Calculations on neutral interstitial H (H_i) in C6Mn2N6Ru (P-31m, #162) (30-atom cell) with DFT-PBEsol yield a theoretical widest gap near the Fermi level of 0.682 eV and a theoretical gap between filled and empty levels of 0.682 eV.

With DFT-r2SCAN, we obtain for HfO8Ti2Zr (I-4, #82) a density of 6.391 g/cm³, a mean distance to the nearest neighbour of 1.894 Å, a lattice constant a of 4.953 Å, a lattice constant c of 10.45 Å, a mean distance from Hf to its 4 nearest neighbours of 2.132 Å and a mean distance from Ti to its 4 nearest neighbours of 1.845 Å.